Relaxed structures from a DFT study of these cases:
- tricarbonyl(2,3-dimethylbutadiene)ruthenium adsorbed on amorphous Al2O3 with 7.2 F per nm²
- the reaction Ru(dmbd)(CO)3 → Ru(dmbd)(CO)2* + CO (Ru(dmbd)(CO)3 = tricarbonyl(2,3-dimethylbutadiene)ruthenium) on amorphous Al2O3 with 7.2 F per nm²

They can include metastable forms and reference structures, such as a clean host or a free molecule. Learned potentials proposed many of the starting structures, and made any amorphous part.

A slab (Al36C9F8H16O56Ru), relaxed in r2SCAN+rVV10 with the first 52 atoms held:
126
Lattice="10.3634 0 0 -0.0736 10.699 0 0 0 32.5" pbc="T T F"
H 0.559 4.656 6
H 9.607 0.713 6.198
H 5.632 10.403 6.731
O 0.467 5.129 6.828
O 9.748 10.666 6.761
H 9.216 6.821 7.071
O 5.081 10.394 7.52
H 5.85 3.325 7.611
H 1.074 0.032 7.696
O 8.667 6.339 7.703
O 9.895 2.857 7.856
O 7.309 9.059 7.923
O 7.394 1.112 8.008
O 5.21 2.731 8.013
O 2.407 3.369 8.13
Al 9.449 4.684 8.081
Al 1.776 5.05 8.104
O 2.843 6.349 8.106
Al 8.641 10.293 8.097
O 1.708 0.529 8.281
Al 1.059 2.227 8.485
Al 5.694 1.061 8.626
O 7.882 4.029 8.639
O 9.609 8.793 8.656
Al 8.473 2.212 8.85
Al 5.698 9.097 8.78
Al 8.071 7.672 8.858
O 3.776 9.044 9.201
Al 3.864 3.176 9.336
O 0.419 4.942 9.326
O 9.387 0.712 9.424
Al 3.141 7.388 9.432
O 4.031 1.361 9.509
O 6.329 7.542 9.528
Al 2.936 10.63 9.5
O 5.972 10.427 9.972
Al 6.879 4.149 10.114
O 0.801 2.328 10.245
O 5.134 4.168 10.174
Al 10.305 8.272 10.16
O 1.593 7.613 10.329
O 9.011 7.104 10.36
O 7.605 2.534 10.503
O 2.728 4.054 10.619
Al 0.226 0.58 10.739
O 4.096 6.629 10.674
Al 0.954 4.024 10.782
O 1.936 10.629 10.955
O 7.274 5.504 11.122
Al 5.875 6.843 11.183
O 9.971 9.604 11.252
Al 4.009 4.947 11.604
Al 8.877 5.945 11.705
Al 5.896 10.094 11.682
O 10.065 4.609 11.882
Al 8.135 1.845 12.041
Al 1.992 7.234 12.045
O 9.807 1.258 12.234
O 6.347 8.374 12.203
O 7.015 0.567 12.472
O 2.489 5.623 12.537
O 5.22 5.712 12.638
O 0.311 7.44 12.657
Al 2.6 10.427 12.688
O 4.463 10.55 12.659
Al 10.085 9.141 12.903
O 2.769 8.529 12.984
O 8.055 3.236 13.114
O 2.303 1.428 13.326
O 5.238 2.481 13.329
O 8.62 5.92 13.521
O 0.898 10.189 13.599
Al 9.557 4.289 13.707
Al 0.447 1.209 13.761
Al 5.742 0.695 13.935
F 0.424 3.005 13.892
Al 7.063 8.457 13.935
Al 3.62 2.325 14.048
O 8.847 8.534 13.956
Al 6.664 3.158 14.222
Al 2.273 5.218 14.285
Al 5.153 5.943 14.373
Al 9.978 6.957 14.353
O 0.562 5.432 14.466
O 3.227 3.866 14.606
O 6.613 9.977 14.647
Al 2.774 8.13 14.727
O 3.49 6.517 14.846
O 6.492 7.05 14.813
O 6.184 4.64 14.996
F 4.266 1.013 15.054
O 9.506 1.185 15.077
O 6.835 1.667 15.115
F 1.072 7.873 15.153
Al 7.678 5.646 15.349
O 8.74 4.107 15.379
Al 7.925 0.341 15.551
F 3.429 9.299 15.665
F 9.02 6.746 15.854
Al 9.449 2.675 16.171
F 0.656 2.951 16.654
H 4.295 2.697 16.864
F 8.174 10.097 16.87
O 7.197 5.682 17.273
F 8.395 2.16 17.366
H 5.938 2.364 17.578
O 2.449 5.585 17.58
C 4.919 2.692 17.747
C 6.315 5.295 17.948
H 2.293 2.295 18.1
C 3.384 5.208 18.122
H 2.807 0.853 18.965
C 2.821 1.948 18.988
C 4.245 2.408 18.983
Ru 4.977 4.522 18.962
H 6.981 2.682 19.233
H 2.269 2.27 19.869
C 6.34 3.117 19.99
C 4.999 2.641 20.171
C 4.836 5.704 20.481
H 6.859 3.448 20.882
O 4.785 6.386 21.397
C 4.425 2.458 21.543
H 3.368 2.714 21.601
H 4.53 1.41 21.839
H 4.971 3.059 22.27

A slab (Al36C9F8H16O56Ru), relaxed in r2SCAN+rVV10 with the first 52 atoms held:
126
Lattice="10.3634 0 0 -0.0736 10.699 0 0 0 32.5" pbc="T T F"
H 0.559 4.656 6
H 9.607 0.713 6.198
H 5.632 10.403 6.731
O 0.467 5.129 6.828
O 9.748 10.666 6.761
H 9.216 6.821 7.071
O 5.081 10.394 7.52
H 5.85 3.325 7.611
H 1.074 0.032 7.696
O 8.667 6.339 7.703
O 9.895 2.857 7.856
O 7.309 9.059 7.923
O 7.394 1.112 8.008
O 5.21 2.731 8.013
O 2.407 3.369 8.13
Al 9.449 4.684 8.081
Al 1.776 5.05 8.104
O 2.843 6.349 8.106
Al 8.641 10.293 8.097
O 1.708 0.529 8.281
Al 1.059 2.227 8.485
Al 5.694 1.061 8.626
O 7.882 4.029 8.639
O 9.609 8.793 8.656
Al 8.473 2.212 8.85
Al 5.698 9.097 8.78
Al 8.071 7.672 8.858
O 3.776 9.044 9.201
Al 3.864 3.176 9.336
O 0.419 4.942 9.326
O 9.387 0.712 9.424
Al 3.141 7.388 9.432
O 4.031 1.361 9.509
O 6.329 7.542 9.528
Al 2.936 10.63 9.5
O 5.972 10.427 9.972
Al 6.879 4.149 10.114
O 0.801 2.328 10.245
O 5.134 4.168 10.174
Al 10.305 8.272 10.16
O 1.593 7.613 10.329
O 9.011 7.104 10.36
O 7.605 2.534 10.503
O 2.728 4.054 10.619
Al 0.226 0.58 10.739
O 4.096 6.629 10.674
Al 0.954 4.024 10.782
O 1.936 10.629 10.955
O 7.274 5.504 11.122
Al 5.875 6.843 11.183
O 9.971 9.604 11.252
Al 4.009 4.947 11.604
Al 8.874 5.949 11.704
Al 5.906 10.091 11.685
O 10.064 4.618 11.873
Al 8.143 1.838 12.035
Al 1.987 7.239 12.044
O 9.815 1.251 12.235
O 6.354 8.368 12.208
O 7.035 0.552 12.478
O 2.483 5.63 12.528
O 5.222 5.713 12.632
O 0.308 7.444 12.661
Al 2.609 10.426 12.691
O 4.477 10.542 12.675
Al 10.085 9.143 12.906
O 2.769 8.534 12.979
O 8.068 3.23 13.102
O 5.271 2.45 13.34
O 2.331 1.422 13.35
O 8.62 5.923 13.519
O 0.903 10.192 13.596
Al 9.563 4.29 13.691
Al 0.469 1.217 13.759
F 0.443 3.014 13.831
Al 5.76 0.686 13.948
Al 7.063 8.434 13.942
O 8.852 8.538 13.974
Al 3.65 2.329 14.062
Al 6.695 3.14 14.225
Al 2.276 5.227 14.276
Al 5.145 5.919 14.368
Al 9.973 6.954 14.36
O 3.291 3.905 14.541
O 0.565 5.433 14.465
Al 2.772 8.137 14.722
O 6.63 9.962 14.655
O 3.492 6.53 14.834
O 6.489 7.03 14.825
O 6.188 4.62 14.978
F 4.297 1.036 15.095
O 9.538 1.194 15.083
O 6.875 1.657 15.13
F 1.071 7.874 15.157
O 8.755 4.094 15.358
Al 7.674 5.618 15.359
Al 7.964 0.324 15.515
F 3.422 9.318 15.652
F 9.005 6.727 15.868
Al 9.529 2.701 16.164
F 0.781 2.982 16.479
F 8.187 10.185 16.907
O 7.166 5.494 17.278
H 5.376 1.206 17.419
O 2.589 5.455 17.385
H 3.308 1.563 17.535
F 8.625 2.322 17.506
C 6.313 4.977 17.909
C 3.51 5.087 17.956
H 6.919 1.305 18.287
C 5.846 1.184 18.401
H 2.006 2.398 18.387
C 2.901 1.794 18.518
H 5.666 0.189 18.824
H 2.6 0.847 18.976
Ru 4.952 4.419 19.046
C 5.289 2.203 19.34
C 3.891 2.469 19.414
H 7.199 2.89 20.035
C 6.133 2.972 20.215
H 2.433 3.751 20.337
C 5.118 5.863 20.292
C 3.471 3.442 20.379
O 5.208 6.706 21.057
H 5.863 3.096 21.257
H 3.897 3.438 21.374

A slab (Al36C9F8H16O56Ru), relaxed in r2SCAN+rVV10 with the first 52 atoms held:
126
Lattice="10.3634 0 0 -0.0736 10.699 0 0 0 32.5" pbc="T T F"
H 0.559 4.656 6
H 9.607 0.713 6.198
H 5.632 10.403 6.731
O 0.467 5.129 6.828
O 9.748 10.666 6.761
H 9.216 6.821 7.071
O 5.081 10.394 7.52
H 5.85 3.325 7.611
H 1.074 0.032 7.696
O 8.667 6.339 7.703
O 9.895 2.857 7.856
O 7.309 9.059 7.923
O 7.394 1.112 8.008
O 5.21 2.731 8.013
O 2.407 3.369 8.13
Al 9.449 4.684 8.081
Al 1.776 5.05 8.104
O 2.843 6.349 8.106
Al 8.641 10.293 8.097
O 1.708 0.529 8.281
Al 1.059 2.227 8.485
Al 5.694 1.061 8.626
O 7.882 4.029 8.639
O 9.609 8.793 8.656
Al 8.473 2.212 8.85
Al 5.698 9.097 8.78
Al 8.071 7.672 8.858
O 3.776 9.044 9.201
Al 3.864 3.176 9.336
O 0.419 4.942 9.326
O 9.387 0.712 9.424
Al 3.141 7.388 9.432
O 4.031 1.361 9.509
O 6.329 7.542 9.528
Al 2.936 10.63 9.5
O 5.972 10.427 9.972
Al 6.879 4.149 10.114
O 0.801 2.328 10.245
O 5.134 4.168 10.174
Al 10.305 8.272 10.16
O 1.593 7.613 10.329
O 9.011 7.104 10.36
O 7.605 2.534 10.503
O 2.728 4.054 10.619
Al 0.226 0.58 10.739
O 4.096 6.629 10.674
Al 0.954 4.024 10.782
O 1.936 10.629 10.955
O 7.274 5.504 11.122
Al 5.875 6.843 11.183
O 9.971 9.604 11.252
Al 4.009 4.947 11.604
Al 8.883 5.939 11.688
Al 5.893 10.094 11.676
O 10.072 4.606 11.893
Al 8.145 1.84 12.05
Al 1.984 7.246 12.045
O 6.343 8.383 12.208
O 9.823 1.265 12.252
O 7.01 0.568 12.464
O 2.474 5.631 12.532
O 5.209 5.718 12.649
O 4.458 10.554 12.64
O 0.305 7.445 12.667
Al 2.597 10.448 12.668
Al 10.074 9.157 12.91
O 2.768 8.535 12.983
O 8.035 3.261 13.093
O 2.296 1.461 13.219
O 5.198 2.534 13.258
O 8.608 5.91 13.501
O 0.91 10.184 13.605
Al 9.559 4.261 13.702
Al 0.47 1.204 13.828
Al 5.733 0.708 13.909
O 8.832 8.512 13.944
Al 3.588 2.345 13.989
F 0.438 3.015 13.97
Al 7.044 8.517 13.959
Al 6.608 3.186 14.174
Al 2.24 5.224 14.269
Al 5.097 5.966 14.382
Al 9.957 6.979 14.365
O 0.528 5.442 14.482
O 3.197 3.877 14.591
Al 2.737 8.152 14.721
O 6.566 10.013 14.684
O 6.466 7.066 14.781
O 3.438 6.529 14.861
F 4.246 1.035 14.99
O 9.435 1.231 15.039
O 6.154 4.671 15.011
O 6.771 1.706 15.054
Al 7.664 5.661 15.108
F 1.035 7.885 15.171
O 8.659 4.111 15.362
Al 7.853 0.42 15.691
F 3.413 9.278 15.699
O 1.656 1.081 15.839
F 8.915 6.702 15.857
Al 9.295 2.655 16.164
F 8.341 9.869 16.655
C 2.115 0.957 16.896
F 8.179 1.757 17.13
F 0.247 3.102 17.06
O 5.666 0.265 17.534
H 0.037 9.295 17.696
H 1.464 8.234 17.757
C 4.608 0.478 17.922
C 0.758 8.809 18.355
H 3.426 8.019 18.463
Ru 2.84 0.762 18.609
H 10.342 0.596 19.013
H 0.196 8.098 18.971
C 2.916 2.628 19.06
C 1.436 9.803 19.247
O 2.926 3.74 19.329
C 3.545 8.36 19.491
C 0.89 0.364 19.554
H 4.604 8.548 19.668
C 2.737 9.588 19.792
H 3.239 7.544 20.152
H 0.917 0.753 20.565
C 3.273 10.646 20.603
H 4.312 10.55 20.897
H 2.721 0.437 21.338

A slab (Al36C9F8H16O56Ru), relaxed in r2SCAN+rVV10 with the first 52 atoms held:
126
Lattice="10.3634 0 0 -0.0736 10.699 0 0 0 32.5" pbc="T T F"
H 0.559 4.656 6
H 9.607 0.713 6.198
H 5.632 10.403 6.731
O 0.467 5.129 6.828
O 9.748 10.666 6.761
H 9.216 6.821 7.071
O 5.081 10.394 7.52
H 5.85 3.325 7.611
H 1.074 0.032 7.696
O 8.667 6.339 7.703
O 9.895 2.857 7.856
O 7.309 9.059 7.923
O 7.394 1.112 8.008
O 5.21 2.731 8.013
O 2.407 3.369 8.13
Al 9.449 4.684 8.081
Al 1.776 5.05 8.104
O 2.843 6.349 8.106
Al 8.641 10.293 8.097
O 1.708 0.529 8.281
Al 1.059 2.227 8.485
Al 5.694 1.061 8.626
O 7.882 4.029 8.639
O 9.609 8.793 8.656
Al 8.473 2.212 8.85
Al 5.698 9.097 8.78
Al 8.071 7.672 8.858
O 3.776 9.044 9.201
Al 3.864 3.176 9.336
O 0.419 4.942 9.326
O 9.387 0.712 9.424
Al 3.141 7.388 9.432
O 4.031 1.361 9.509
O 6.329 7.542 9.528
Al 2.936 10.63 9.5
O 5.972 10.427 9.972
Al 6.879 4.149 10.114
O 0.801 2.328 10.245
O 5.134 4.168 10.174
Al 10.305 8.272 10.16
O 1.593 7.613 10.329
O 9.011 7.104 10.36
O 7.605 2.534 10.503
O 2.728 4.054 10.619
Al 0.226 0.58 10.739
O 4.096 6.629 10.674
Al 0.954 4.024 10.782
O 1.936 10.629 10.955
O 7.274 5.504 11.122
Al 5.875 6.843 11.183
O 9.971 9.604 11.252
Al 4.009 4.947 11.604
Al 8.877 5.945 11.711
Al 5.892 10.089 11.681
O 10.069 4.606 11.891
Al 8.131 1.844 12.043
Al 1.987 7.236 12.043
O 9.807 1.267 12.228
O 6.342 8.376 12.215
O 7.007 0.567 12.466
O 2.485 5.624 12.532
O 5.216 5.717 12.64
O 0.306 7.432 12.656
Al 2.597 10.426 12.684
O 4.456 10.55 12.653
Al 10.077 9.135 12.903
O 2.768 8.526 12.984
O 8.048 3.242 13.11
O 2.29 1.428 13.316
O 5.209 2.5 13.3
O 8.612 5.905 13.532
O 0.898 10.181 13.591
Al 9.547 4.282 13.717
Al 0.443 1.201 13.751
Al 5.743 0.694 13.928
F 0.419 3.003 13.938
O 8.841 8.515 13.947
Al 3.605 2.324 14.04
Al 7.058 8.485 13.965
Al 6.633 3.171 14.189
Al 2.261 5.219 14.268
Al 5.152 5.968 14.37
Al 9.961 6.957 14.356
O 0.553 5.431 14.477
O 3.192 3.857 14.611
Al 2.761 8.133 14.726
O 6.597 10 14.673
O 3.477 6.515 14.85
O 6.491 7.06 14.825
F 4.257 1.015 15.04
O 6.165 4.647 14.992
O 9.515 1.176 15.052
O 6.813 1.684 15.073
F 1.062 7.87 15.157
O 8.721 4.09 15.402
Al 7.665 5.644 15.359
Al 7.912 0.395 15.648
F 3.411 9.293 15.679
F 9.012 6.733 15.864
Al 9.404 2.631 16.152
H 4.636 3.212 16.632
F 8.235 9.917 16.754
F 0.494 2.938 16.894
H 3.586 4.818 16.926
F 8.271 1.826 17.151
O 7.188 5.651 17.287
H 5.476 1.849 17.493
C 4.804 2.695 17.567
C 3.396 4.947 17.984
C 6.431 5.135 18.026
H 2.942 5.896 18.249
C 3.748 2.612 18.535
H 2.695 0.792 18.767
C 3.006 3.805 18.763
Ru 5.186 4.252 19.068
H 4.378 0.706 19.278
C 3.491 1.34 19.281
H 0.982 3.546 19.294
C 1.903 3.894 19.77
C 6.349 3.101 20.089
H 1.748 4.926 20.083
H 3.174 1.501 20.31
C 4.885 5.477 20.53
O 7.046 2.398 20.658
H 2.08 3.283 20.654
O 4.683 6.225 21.369

A slab (Al36C9F8H16O56Ru), relaxed in r2SCAN+rVV10 with the first 52 atoms held:
126
Lattice="10.3634 0 0 -0.0736 10.699 0 0 0 32.5" pbc="T T F"
H 0.559 4.656 6
H 9.607 0.713 6.198
H 5.632 10.403 6.731
O 0.467 5.129 6.828
O 9.748 10.666 6.761
H 9.216 6.821 7.071
O 5.081 10.394 7.52
H 5.85 3.325 7.611
H 1.074 0.032 7.696
O 8.667 6.339 7.703
O 9.895 2.857 7.856
O 7.309 9.059 7.923
O 7.394 1.112 8.008
O 5.21 2.731 8.013
O 2.407 3.369 8.13
Al 9.449 4.684 8.081
Al 1.776 5.05 8.104
O 2.843 6.349 8.106
Al 8.641 10.293 8.097
O 1.708 0.529 8.281
Al 1.059 2.227 8.485
Al 5.694 1.061 8.626
O 7.882 4.029 8.639
O 9.609 8.793 8.656
Al 8.473 2.212 8.85
Al 5.698 9.097 8.78
Al 8.071 7.672 8.858
O 3.776 9.044 9.201
Al 3.864 3.176 9.336
O 0.419 4.942 9.326
O 9.387 0.712 9.424
Al 3.141 7.388 9.432
O 4.031 1.361 9.509
O 6.329 7.542 9.528
Al 2.936 10.63 9.5
O 5.972 10.427 9.972
Al 6.879 4.149 10.114
O 0.801 2.328 10.245
O 5.134 4.168 10.174
Al 10.305 8.272 10.16
O 1.593 7.613 10.329
O 9.011 7.104 10.36
O 7.605 2.534 10.503
O 2.728 4.054 10.619
Al 0.226 0.58 10.739
O 4.096 6.629 10.674
Al 0.954 4.024 10.782
O 1.936 10.629 10.955
O 7.274 5.504 11.122
Al 5.875 6.843 11.183
O 9.971 9.604 11.252
Al 4.009 4.947 11.604
Al 8.878 5.941 11.709
Al 5.888 10.098 11.683
O 10.068 4.6 11.891
Al 8.131 1.847 12.046
Al 1.992 7.232 12.04
O 9.808 1.268 12.228
O 6.339 8.382 12.209
O 7.002 0.576 12.47
O 2.485 5.618 12.534
O 5.215 5.717 12.642
O 0.312 7.434 12.654
Al 2.598 10.432 12.685
O 4.455 10.559 12.661
Al 10.082 9.136 12.902
O 2.772 8.527 12.973
O 8.046 3.242 13.118
O 2.291 1.435 13.329
O 5.203 2.509 13.316
O 8.615 5.909 13.525
O 0.904 10.181 13.588
Al 9.535 4.29 13.724
Al 0.442 1.198 13.752
Al 5.739 0.702 13.936
Al 7.06 8.49 13.95
O 8.842 8.52 13.943
F 0.397 2.999 13.957
Al 3.601 2.333 14.067
Al 6.633 3.177 14.198
Al 2.259 5.218 14.272
Al 9.957 6.952 14.341
Al 5.15 5.971 14.374
O 0.55 5.428 14.478
O 3.178 3.858 14.651
Al 2.757 8.136 14.712
O 6.591 9.999 14.673
O 3.471 6.519 14.843
O 6.489 7.07 14.815
O 9.511 1.151 15.049
O 6.16 4.652 15.004
F 4.264 1.034 15.068
O 6.811 1.688 15.087
F 1.063 7.871 15.151
O 8.706 4.086 15.419
Al 7.641 5.643 15.43
Al 7.904 0.39 15.666
F 3.407 9.309 15.651
F 9.032 6.737 15.861
Al 9.414 2.616 16.136
F 8.175 9.875 16.763
F 0.498 2.954 16.867
H 5.473 7.8 16.996
F 8.302 1.777 17.143
H 5.718 3.187 17.167
H 3.053 4.751 17.236
H 7.197 6.897 17.288
C 7.147 5.863 17.622
C 4.822 7.368 17.747
C 5.898 5.179 17.908
H 8.075 5.397 17.941
C 4.694 5.944 17.901
H 3.93 7.956 17.926
C 5.906 3.698 18.116
C 3.359 5.298 18.135
H 2.6 6.051 18.348
H 6.875 3.355 18.477
H 5.14 3.381 18.821
H 3.369 4.576 18.951
Ru 6.061 6.741 19.454
C 6.905 8.462 19.738
O 7.366 9.49 19.897
C 7.068 5.674 20.7
C 4.705 7.036 20.716
O 7.67 5.02 21.417
O 3.848 7.202 21.456

A slab (Al36C9F8H16O56Ru), relaxed in r2SCAN+rVV10 with the first 52 atoms held:
126
Lattice="10.3634 0 0 -0.0736 10.699 0 0 0 32.5" pbc="T T F"
H 0.559 4.656 6
H 9.607 0.713 6.198
H 5.632 10.403 6.731
O 0.467 5.129 6.828
O 9.748 10.666 6.761
H 9.216 6.821 7.071
O 5.081 10.394 7.52
H 5.85 3.325 7.611
H 1.074 0.032 7.696
O 8.667 6.339 7.703
O 9.895 2.857 7.856
O 7.309 9.059 7.923
O 7.394 1.112 8.008
O 5.21 2.731 8.013
O 2.407 3.369 8.13
Al 9.449 4.684 8.081
Al 1.776 5.05 8.104
O 2.843 6.349 8.106
Al 8.641 10.293 8.097
O 1.708 0.529 8.281
Al 1.059 2.227 8.485
Al 5.694 1.061 8.626
O 7.882 4.029 8.639
O 9.609 8.793 8.656
Al 8.473 2.212 8.85
Al 5.698 9.097 8.78
Al 8.071 7.672 8.858
O 3.776 9.044 9.201
Al 3.864 3.176 9.336
O 0.419 4.942 9.326
O 9.387 0.712 9.424
Al 3.141 7.388 9.432
O 4.031 1.361 9.509
O 6.329 7.542 9.528
Al 2.936 10.63 9.5
O 5.972 10.427 9.972
Al 6.879 4.149 10.114
O 0.801 2.328 10.245
O 5.134 4.168 10.174
Al 10.305 8.272 10.16
O 1.593 7.613 10.329
O 9.011 7.104 10.36
O 7.605 2.534 10.503
O 2.728 4.054 10.619
Al 0.226 0.58 10.739
O 4.096 6.629 10.674
Al 0.954 4.024 10.782
O 1.936 10.629 10.955
O 7.274 5.504 11.122
Al 5.875 6.843 11.183
O 9.971 9.604 11.252
Al 4.009 4.947 11.604
Al 8.876 5.946 11.703
Al 5.895 10.096 11.684
O 10.065 4.612 11.879
Al 8.134 1.845 12.042
Al 1.992 7.237 12.044
O 9.806 1.256 12.233
O 6.344 8.373 12.202
O 7.013 0.569 12.474
O 2.489 5.624 12.534
O 5.217 5.71 12.644
O 0.312 7.442 12.656
Al 2.602 10.427 12.693
O 4.463 10.552 12.664
Al 10.083 9.143 12.903
O 2.771 8.527 12.984
O 8.051 3.238 13.111
O 2.309 1.426 13.341
O 5.237 2.482 13.343
O 8.619 5.921 13.518
O 0.899 10.189 13.597
Al 9.555 4.288 13.701
Al 0.449 1.209 13.762
Al 5.74 0.697 13.94
F 0.423 3.005 13.87
Al 7.059 8.453 13.934
O 8.844 8.536 13.952
Al 3.621 2.326 14.072
Al 6.667 3.158 14.23
Al 2.272 5.218 14.275
Al 9.981 6.959 14.347
Al 5.148 5.937 14.382
O 0.563 5.432 14.464
O 3.227 3.872 14.617
O 6.609 9.973 14.644
Al 2.777 8.131 14.731
O 6.49 7.048 14.817
O 3.483 6.512 14.857
O 6.181 4.638 15.013
F 4.278 1.024 15.077
O 9.501 1.178 15.067
O 6.844 1.664 15.118
F 1.075 7.875 15.154
Al 7.682 5.644 15.345
O 8.738 4.104 15.369
Al 7.926 0.328 15.541
F 3.453 9.318 15.629
F 9.03 6.75 15.844
Al 9.442 2.668 16.159
F 0.664 2.941 16.584
F 8.17 10.096 16.868
H 4.423 2.88 17.093
O 7.278 5.692 17.262
F 8.422 2.179 17.388
H 6.055 2.387 17.585
H 2.605 3.743 17.693
C 5.014 2.443 17.898
H 4.659 1.418 18.043
C 6.433 5.596 18.073
O 3.207 7.347 18.099
C 3.956 6.651 18.61
C 2.41 3.699 18.761
H 1.916 2.741 18.948
H 1.701 4.485 19.018
C 4.884 3.207 19.178
Ru 5.183 5.396 19.41
H 6.978 3.122 19.639
C 3.648 3.798 19.593
C 6.016 3.44 20.028
C 3.671 4.552 20.808
C 5.977 6.464 20.808
H 2.781 5.124 21.042
H 5.918 3.362 21.103
O 6.46 7.072 21.644
H 4.21 4.188 21.673

A slab (Al36C8F8H16O55Ru), relaxed in r2SCAN+rVV10 with the first 52 atoms held:
124
Lattice="10.3634 0 0 -0.0736 10.699 0 0 0 32.5" pbc="T T F"
H 0.559 4.656 6
H 9.607 0.713 6.198
H 5.632 10.403 6.731
O 0.467 5.129 6.828
O 9.748 10.666 6.761
H 9.216 6.821 7.071
O 5.081 10.394 7.52
H 5.85 3.325 7.611
H 1.074 0.032 7.696
O 8.667 6.339 7.703
O 9.895 2.857 7.856
O 7.309 9.059 7.923
O 7.394 1.112 8.008
O 5.21 2.731 8.013
O 2.407 3.369 8.13
Al 9.449 4.684 8.081
Al 1.776 5.05 8.104
O 2.843 6.349 8.106
Al 8.641 10.293 8.097
O 1.708 0.529 8.281
Al 1.059 2.227 8.485
Al 5.694 1.061 8.626
O 7.882 4.029 8.639
O 9.609 8.793 8.656
Al 8.473 2.212 8.85
Al 5.698 9.097 8.78
Al 8.071 7.672 8.858
O 3.776 9.044 9.201
Al 3.864 3.176 9.336
O 0.419 4.942 9.326
O 9.387 0.712 9.424
Al 3.141 7.388 9.432
O 4.031 1.361 9.509
O 6.329 7.542 9.528
Al 2.936 10.63 9.5
O 5.972 10.427 9.972
Al 6.879 4.149 10.114
O 0.801 2.328 10.245
O 5.134 4.168 10.174
Al 10.305 8.272 10.16
O 1.593 7.613 10.329
O 9.011 7.104 10.36
O 7.605 2.534 10.503
O 2.728 4.054 10.619
Al 0.226 0.58 10.739
O 4.096 6.629 10.674
Al 0.954 4.024 10.782
O 1.936 10.629 10.955
O 7.274 5.504 11.122
Al 5.875 6.843 11.183
O 9.971 9.604 11.252
Al 4.009 4.947 11.604
Al 8.877 5.942 11.706
Al 5.901 10.094 11.682
O 10.066 4.604 11.885
Al 8.139 1.847 12.041
Al 1.992 7.241 12.043
O 9.815 1.264 12.233
O 6.345 8.372 12.199
O 7.027 0.561 12.473
O 2.481 5.629 12.527
O 5.215 5.711 12.642
O 0.313 7.441 12.658
Al 2.607 10.428 12.688
O 4.469 10.555 12.661
Al 10.085 9.14 12.903
O 2.775 8.531 12.981
O 8.063 3.231 13.12
O 2.318 1.428 13.34
O 5.261 2.471 13.352
O 8.62 5.917 13.521
O 0.904 10.189 13.591
Al 9.548 4.29 13.715
Al 0.462 1.209 13.755
Al 5.753 0.695 13.936
F 0.422 3.005 13.917
Al 7.056 8.443 13.93
O 8.841 8.537 13.95
Al 3.637 2.326 14.065
Al 6.687 3.154 14.248
Al 2.267 5.222 14.267
Al 9.97 6.954 14.349
Al 5.14 5.926 14.382
O 0.557 5.427 14.473
O 3.246 3.885 14.568
O 6.605 9.965 14.642
Al 2.772 8.133 14.724
O 6.479 7.045 14.81
O 3.474 6.515 14.854
O 6.177 4.633 15.01
F 4.287 1.021 15.079
O 9.522 1.169 15.065
O 6.867 1.647 15.123
F 1.07 7.876 15.148
O 8.716 4.086 15.395
Al 7.649 5.66 15.398
Al 7.951 0.298 15.521
F 3.437 9.304 15.653
F 9.024 6.748 15.851
Al 9.448 2.649 16.155
F 0.609 2.955 16.725
F 8.25 10 16.79
H 5.15 2.456 16.993
F 8.413 1.971 17.339
O 7.179 5.741 17.282
H 5.491 0.211 17.394
C 5.252 2.741 18.032
C 7.291 4.764 17.962
H 4.613 3.56 18.342
C 5.712 0.279 18.459
H 6.629 10.556 18.638
C 5.58 1.692 18.945
Ru 7.239 3.216 18.891
H 4.913 10.346 18.98
C 8.754 3.453 20.014
H 5.066 4.063 20.247
C 5.956 2.054 20.264
C 5.944 3.486 20.525
O 9.622 3.654 20.735
H 6.849 0.181 20.883
C 6.348 1.052 21.306
H 6.371 3.802 21.471
H 5.457 0.696 21.834
H 7.007 1.504 22.047
